Computed values

1. Co/Si-terminated CoSi(100) with adsorbed CHCHCHCHCH: optB88-vdW//rev-vdW-DF2 (remark: the same calculation in rev-vdW-DF2 missed its lab check) formation energy (against CH4(g) and H2(g)) 5.03 eV
2. SiI3 on Mo(111): rev-vdW-DF2 (remark: this method missed its lab check; some starts fell apart, so it may be short-lived) formation energy (against HI(g), SiH4(g) and H2(g)) -5.56 eV
3. Co/Si-terminated CoSi2(110) with adsorbed CNH: RPBE//rev-vdW-DF2 (remark: the same calculation in rev-vdW-DF2 missed its lab check) formation energy (against CH4(g), NH3(g) and H2(g)) 2.40 eV
4. adsorbed Ta(HCl)(NH)Cl2 species on the N-terminated (10-11) facet of ε-phase TaN: RPBE//rev-vdW-DF2 (remark: the same calculation in rev-vdW-DF2 missed its lab check; some starts fell apart, so it may be short-lived) formation energy (against Ta(s), HCl(g), NH3(g) and H2(g)) -4.40 eV
5. interstitial molecular O2 in amorphous InGaZnO4 quenched at 3 K/ps, EF = E_CBM, with respect to O2(g), site bordering a void, geometry at charge 0: spin-triplet O2, both O atoms without metal bonds: HSE06 (relaxed in HSE06) (remark: a learned potential made the glass; not checked against measurements, and a related check on crystals missed; without dispersion; one site in one model) formation energy (charge 0) 0.78 eV, formation energy (charge -1) 0.32 eV, formation energy (charge -2) 0.16 eV
6. SiCl adsorbed on Si-terminated ZrSi2(021) (axes c < a < b): optB88-vdW//rev-vdW-DF2 (remark: the same calculation in rev-vdW-DF2 missed its lab check) formation energy (against SiH4(g), HCl(g) and H2(g)) -1.60 eV
7. SiH3SiHSiH3 adsorbed on Ru/Si-terminated CsCl-type RuSi(110): RPBE//rev-vdW-DF2 (remark: the same calculation in rev-vdW-DF2 missed its lab check; a bond is so stretched that an adsorbate may be little more than its pieces; some starts fell apart, so it may be short-lived) formation energy (against SiH4(g) and H2(g)) -1.67 eV
8. CH3C(CH)CHC(CH2)CH3 on Ru(0001): r²SCAN+rVV10//rev-vdW-DF2 (remark: the same calculation in rev-vdW-DF2 missed its lab check) formation energy (against CH4(g) and H2(g)) 4.57 eV
9. missing O atom near the interface of amorphous HfO2 with amorphous InGa3Zn2O8, 0.1 Å into the amorphous HfO2 from interface 2, at a site bonded to 2 Hf + 1 In + 1 Zn, Fermi level at the VBM of amorphous InGa3Zn2O8, against O2 molecules: HISS (remark: one site in one model; not checked against measurements) formation energy (charge 0) 4.17 eV
10. atomic Al adsorbed on Al/Co-terminated CoAl(110): RPBE//rev-vdW-DF2 (remark: the same calculation in rev-vdW-DF2 missed its lab check) formation energy (against Al(s)) -0.34 eV
11. O vacancy near the monoclinic-HfO2(001)/amorphous-SiO2 interface, 3.5 Å into the amorphous SiO2 from interface 2, at a site bonded to 2 Si, Fermi level at the VBM of monoclinic HfO2, against O2 molecules: DFT-r2SCAN (remark: one site in one model; includes a wider rearrangement of the stack; not checked against measurements) formation energy (charge +2) 2.68 eV
12. Ti(N(CH3)2)2(NH3)Cp adsorbed on N/Ti-terminated TiN(100): optB88-vdW//rev-vdW-DF2 (remark: the same calculation in rev-vdW-DF2 missed its lab check) formation energy (against Ti(s), CH4(g), NH3(g) and H2(g)) 5.45 eV